Within transition-state theory on r²SCAN+rVV10, the reaction O-H* + Ru(tmm)(CO)3 → O-Ru(CO)3(tmm·H)* (Ru(tmm)(CO)3 = tricarbonyl(trimethylenemethane)ruthenium) at a full inhibitor layer of octylphosphonic acid (bound by OctPO3H2 + OH* → PC8H18O3* + H2O; 0.7 per nm²) on methylated amorphous SiO2 (a model of SiOCH), with 2.8 Si-CH3 and 1.4 OH per nm² (1.45 nm² cell, gas at 10 Pa) (remark: not checked against measurements; one patch of a glass that a learned potential made; the product can fall back, so it assumes a further step that takes 1 s; the slab may have a lower form; with estimated vibrations) is found to have a log10 of the net rate per site in s⁻¹ at 150 °C, ignoring competing reactions of -25.9, a log10 of the net rate per site in s⁻¹ at 250 °C, ignoring competing reactions of -23.6 and a log10 of the net rate per site in s⁻¹ at 350 °C, ignoring competing reactions of -22.0.